Within r2SCAN meta-GGA, Tm₄S₃ (#65) is found to have a phonon-limited resistivity at 300 K along the best direction in r2SCAN, with any correction for spin-orbit coupling of 38.46 μΩ cm.